DFT results

We ran DFT-PBEsol on β-MnO2 (P42/mnm) (remark: not the ground state; doubtful) and found that its average DOS within approximately ±0.2 eV of the Fermi level is 0.212 states/eV per atom and its spin polarization P close to the Fermi level is 34.40 %.

When KCrBr3 (Pm-3m) is calculated with DFT-PBEsol, the ρ_calc is 3.975 g/cm3, the average nearest-neighbor distance is 2.799 Å, the cell length a is 5.170 Å and the average of the 2 shortest interatomic distances from the Br site is 2.585 Å.